{"formula": "reaction Rh(acac)(cod)* → Rh(acac)* + cod* on Rh(111) precovered with 23.5 B per nm²", "case": "1.57 nm² cell, acac: acetylacetonate, cod: 1,5-cyclooctadiene", "xc": "harmonic transition-state theory on RPBE//rev-vdW-DF2", "remark": "the surface itself rearranges; an adsorbed state may be short-lived; the layer has a lower arrangement that the search missed; the barrier may be far too high, as the path may not begin at the reactant's lowest pose; the layer rearranges into a higher form than its reference, and a lower one may exist; the search may have missed a lower arrangement of the layer; the path may rise further; only an estimate, as no saddle converged; may be too fast, as any rise to the separated fragments isn't counted", "base-10 logarithm of the forward reaction rate constant in s⁻¹ at 200 °C": 8.6, "base-10 logarithm of the forward reaction rate constant in s⁻¹ at 300 °C": 9.4, "base-10 logarithm of the forward reaction rate constant in s⁻¹ at 400 °C": 10.0}